Computed values

formula & space group & theory & colour CIELAB (L*) & colour CIELAB (a*) & colour CIELAB (b*) & colour CIELAB (C*) \\
\hline
tetragonal YPt$_{7}$Sn$_{2}$P$_{2}$ & I4/mmm & r²SCAN & 81 & -2 & -1 & 2 \\